Computed values

When the (1 0 1) surface of DyAgSb₂ (space group P4/nmm) (7.9 Å film) is calculated with PBEsol, the surface energy per unit area is 0.88 J/m².